{"compound": "sodium aluminum silicide NaAlSi", "space_group": "P4/nmm", "system": "neutral Na vacancy (V_Na), 24-atom cell, chemical potentials of the pure elements", "method": "DFT-LDA", "remark": "doubtful: it includes the strain energy of another functional's geometry", "energy of formation [eV]": 1.22}
{"compound": "Ir3Rh", "space_group": "P63/mmc", "system": "(0001) surface, 11.0 Å film", "method": "r²SCAN", "DOS near E_F (about ±0.2 eV) [states/eV per atom]": 1.331}
{"compound": "intermetallic Cu₂Al₃", "space_group": "P3̄m1", "system": "Pb substitutional on Cu (Pb_Cu), 1/12 substitution", "method": "r²SCAN", "substitutional energy [eV]": 3.68}
{"compound": "InGaAsSb", "space_group": "P2221", "system": "(110) surface, 4.3 Å film", "method": "GGA-PBEsol", "electron affinity [eV]": 3.84}